DFT results

When a (111)-oriented film of copper (about 10 Å thick, with Ni for the outermost Cu) is calculated with r2SCAN meta-GGA (remark: doubtful), the work function Φ is 4.9 eV.
When the (110) surface of WGeSi (space group I4mm) (7.0 Å film) is calculated with DFT (PBE), the N(E) within ~0.2 eV of EF is 0.620 states/eV per atom.
We ran DFT (PBEsol) on WMoO6 (space group Pc) and found that its a-axis lattice constant is 5.307 Å, its b-axis lattice constant is 5.241 Å and its lattice parameter c is 7.748 Å.
We ran DFT-LDA on Ta_{Nb} in niobium phosphide (space group I4_1md) (1 in 18) (remark: doubtful: it includes the strain energy of another functional's geometry) and found that its ΔE_sub is 0.1 eV.
When ZnMgSe2 (space group P3m1) is calculated with DFT (PBE), the directional harmonic mean hole mass ⟨1/mh*⟩⁻¹ is 0.352 m₀.
When a (11-20) slab of GeSiCSn (space group R3m) (3.8 Å film) is calculated with DFT (PBEsol), the ionization potential (IP) is 4.8 eV.
When V_{Pb}× in PbLi3 (space group Fm-3m) (32-atom cell) is calculated with DFT (PBE), the N(E) within ~0.4 eV of EF is 0.331 states/eV per atom.
We ran DFT (PBEsol) on SnCdCu2TeS3 (space group Cm) and found that its Cu2CdSnTe4–Cu2CdSnS4 mixing energy (I-42m endmembers as reference) is 24.70 meV per atom.
We ran PBE+D3(BJ) on an ultrathin sheet of CdI2-type magnesium iodide (space group P-3m1) (3 layers) and found that its E_vac − E_CBM is 2.7 eV.
As measured, Sb2Se1.5Te1.5 (alloy) has an optical gap of 0.09 eV (optical properties). When Sb4Se3Te3 (space group P2/m) is calculated with r²SCAN+rVV10, the theoretical electronic band gap is 0.2 eV.
When HfO2 (phase not stated) is measured, the electron affinity is 2.7 eV. We ran DFT (PBE) on a (100) slab of t-hafnia (3.6 Å film) and found that its E_vac − E_CBM is 2.2 eV.
When V_{N}× in zinc-blende aluminum nitride (32-atom cell, Al-rich) is calculated with r2SCAN meta-GGA, the defect formation energy is 3.4 eV.
We ran r²SCAN+D3(BJ) on In3Se2S (space group Cm) and found that its average layer spacing d_avg is 8.348 Å.
We ran DFT (PBE) on Ag2Co2Si3Ge (space group Pm) (remark: doubtful: it includes the strain energy of another functional's geometry) and found that its CoAgSi2–CoAgGe2 mixing energy (Pmc21 endmembers as reference) is -4.009 meV per atom.
We ran DFT (PBEsol) on the (001) surface of Fe4Co (space group C2/c) (4.4 Å film) (remark: doubtful) and found that its average nearest-neighbor distance is 2.275 Å, its geometric slab thickness excluding atomic radii is 3.604 Å and its shortest interatomic contact is 2.240 Å.
We ran DFT (PBE) on Bi_{Sb} (site 4 of 4) in CaBaSb4 (space group Pm) (1 in 16) and found that its a-axis lattice constant is 4.847 Å, its b-axis lattice constant is 4.423 Å, its lattice parameter c is 9.430 Å, its average distance from the dopant site to its 2 nearest neighbors is 3.063 Å and its ΔV_atom/V_atom is 0.578 %.